Simulation summary

substitutional Cl at the O site in amorphous InGaZnO₄, where the host O had one 1.92 Å bond to Ga and three bonds to Zn of 1.94, 1.99 and 2.06 Å; HSE06 (relaxed in HSE06) (remark: a learned potential made the glass; not checked against measurements; one site in one model); Fermi level, counted upwards from the conduction band minimum, at which the ion takes two electrons and parts into a neutral O vacancy and a distant ion (charge +1) 0.97 eV
F on O's site in amorphous In-Zn oxide (In:Zn = 1:3), mean over sites; HSE06 (remark: a learned potential made the glass; not checked against measurements; the sites that gave a value needn't be typical; some of the neutral vacancies are shallow in r2SCAN, and may ionise in a larger cell); Fermi level, counted upwards from the conduction band minimum, at which the ion takes two electrons and parts into a neutral O vacancy and a distant ion (charge +1) 0.86 eV
F on O's site in amorphous In-Ga-Zn oxide (In:Ga:Zn = 2:1:3), at an O site originally bonded to In at 2.10 Å, In at 2.10 Å, Zn at 2.17 Å, In at 2.26 Å; DD-PBE0 (remark: a learned potential made the glass; not checked against measurements; one site in one model); Fermi level, counted upwards from the conduction band minimum, at which the ion takes two electrons and parts into a neutral O vacancy and a distant ion (charge +1) 0.78 eV
F-for-O substitution in amorphous In-Zn oxide with 1 In to every 2 Zn, at an O site with original bond lengths of 1.92, 1.99 and 2.06 Å (Zn–O) and 2.28 Å (In–O); HISS (remark: a learned potential made the glass; not checked against measurements; one site in one model; includes a lasting rearrangement of the glass); Fermi level, counted upwards from the conduction band minimum, at which the ion takes two electrons and parts into a neutral O vacancy and a distant ion (charge +1) 0.58 eV
Cl-for-O substitution in amorphous Ga-Zn oxide with 1 Ga to every 1 Zn, at an O site with original Ga–O bonds of 1.92 and 1.96 Å and Zn–O bonds of 2.00 and 2.21 Å; r²SCAN (remark: a learned potential made the glass; not checked against measurements; one site in one model); Fermi level, counted upwards from the conduction band minimum, at which the ion takes two electrons and parts into a neutral O vacancy and a distant ion (charge +1) 0.92 eV
substitutional F at the O site in a-InGaZnO with In:Ga:Zn = 2:1:2, on O site, pre-defect bond distances to Ga/In/In = 1.90/2.04/2.11 Å; HISS (remark: a learned potential made the glass; not checked against measurements; one site in one model); Fermi level, counted upwards from the conduction band minimum, at which the ion takes two electrons and parts into a neutral O vacancy and a distant ion (charge +1) 0.30 eV
Cl-for-O substitution in amorphous In-Ga oxide with 1 In to every 5 Ga, at an O position whose bonds measured 1.85 and 1.86 Å to Ga and 2.18 Å to In before the defect was introduced; HISS (remark: a learned potential made the glass; not checked against measurements; one site in one model); Fermi level, counted upwards from the conduction band minimum, at which the ion takes two electrons and parts into a neutral O vacancy and a distant ion (charge +1) -0.01 eV
Cl-for-O substitution in amorphous In-Ga oxide with 1 In to every 2 Ga, on O site, pre-defect bond distances to Ga/In/In = 1.83/2.06/2.15 Å; DD-PBE0 (remark: a learned potential made the glass; not checked against measurements; one site in one model); Fermi level, counted upwards from the conduction band minimum, at which the ion takes two electrons and parts into a neutral O vacancy and a distant ion (charge +1) -0.13 eV
Cl-for-O substitution in amorphous Ga-Zn oxide with 1 Ga to every 2 Zn, at an O position whose bonds measured 1.86 and 1.88 Å to Ga and 1.96 Å to Zn before the defect was introduced; r²SCAN (remark: a learned potential made the glass; not checked against measurements; one site in one model; includes a lasting rearrangement of the glass); Fermi level, counted upwards from the conduction band minimum, at which the ion takes two electrons and parts into a neutral O vacancy and a distant ion (charge +1) 0.22 eV
substitutional Cl at the O site in a-InGaZnO with In:Ga:Zn = 10:1:1, at an O position whose bonds measured 1.86 and 1.87 Å to Ga and 1.97 Å to Zn before the defect was introduced; DD-PBE0 (remark: a learned potential made the glass; not checked against measurements; one site in one model); Fermi level, counted upwards from the conduction band minimum, at which the ion takes two electrons and parts into a neutral O vacancy and a distant ion (charge +1) 1.25 eV
substitutional Cl at the O site in a-InGaZnO with In:Ga:Zn = 3:2:1, at an O site with original Ga–O bonds of 1.88 and 1.89 Å and In–O bonds of 2.25 and 2.29 Å; HISS (remark: a learned potential made the glass; not checked against measurements; one site in one model; includes a lasting rearrangement of the glass); Fermi level, counted upwards from the conduction band minimum, at which the ion takes two electrons and parts into a neutral O vacancy and a distant ion (charge +1) 0.46 eV
F-for-O substitution in amorphous In-Ga oxide with 2 In to every 1 Ga, at an O position whose bonds measured 1.92 and 1.94 Å to Ga and 2.06 Å to In before the defect was introduced; r²SCAN (remark: a learned potential made the glass; not checked against measurements; one site in one model; includes a lasting rearrangement of the glass); Fermi level, counted upwards from the conduction band minimum, at which the ion takes two electrons and parts into a neutral O vacancy and a distant ion (charge +1) 1.00 eV
F on O's site in amorphous Ga-Zn oxide (Ga:Zn = 5:1), at an O site originally bonded to Ga at 1.80 Å, Ga at 1.83 Å, Zn at 2.03 Å; DD-PBE0 (remark: a learned potential made the glass; not checked against measurements; one site in one model); Fermi level, counted upwards from the conduction band minimum, at which the ion takes two electrons and parts into a neutral O vacancy and a distant ion (charge +1) -0.69 eV
substitutional F at the O site in a-InGaZnO with In:Ga:Zn = 1:1:2, O site originally coordinated by Ga (1.90 Å), two Zn (2.08 and 2.25 Å) and In (2.09 Å); r²SCAN (remark: a learned potential made the glass; not checked against measurements; one site in one model; includes a lasting rearrangement of the glass); Fermi level, counted upwards from the conduction band minimum, at which the ion takes two electrons and parts into a neutral O vacancy and a distant ion (charge +1) 0.10 eV
F-for-O substitution in amorphous In-Ga oxide with 1 In to every 1 Ga, O site originally coordinated by three Ga (1.89, 1.92, 2.20 Å) and one In (2.16 Å); r²SCAN (remark: a learned potential made the glass; not checked against measurements; one site in one model); Fermi level, counted upwards from the conduction band minimum, at which the ion takes two electrons and parts into a neutral O vacancy and a distant ion (charge +1) 0.70 eV
substitutional Cl at the O site in a-InGaZnO with In:Ga:Zn = 2:3:1, average over sites; r²SCAN (remark: a learned potential made the glass; not checked against measurements; the sites that gave a value needn't be typical); Fermi level, counted upwards from the conduction band minimum, at which the ion takes two electrons and parts into a neutral O vacancy and a distant ion (charge +1) 0.41 eV
substitutional F at the O site in a-InGaZnO with In:Ga:Zn = 1:3:2, nearest neighbors of the original O atom: Ga (1.79 Å), Zn (1.94 Å), Zn (2.10 Å), In (2.41 Å); DD-PBE0 (remark: a learned potential made the glass; not checked against measurements; one site in one model); Fermi level, counted upwards from the conduction band minimum, at which the ion takes two electrons and parts into a neutral O vacancy and a distant ion (charge +1) -0.50 eV
substitutional Cl at the O site in amorphous In₂O₃, O site originally coordinated by four In atoms at 2.05, 2.11, 2.20 and 2.23 Å; DD-PBE0 (remark: a learned potential made the glass; not checked against measurements; one site in one model); Fermi level, counted upwards from the conduction band minimum, at which the ion takes two electrons and parts into a neutral O vacancy and a distant ion (charge +1) 0.36 eV